At the r2SCAN level, KOs2In9 in P6/mmm, #191 shows a volume per atom of 24.7 Å³/atom.